Computed values

We ran r²SCAN on SmMn6Ge6 (space group P6/mmm) and found that its elastic shear modulus is 92 GPa and its elastic modulus (E) is 223 GPa.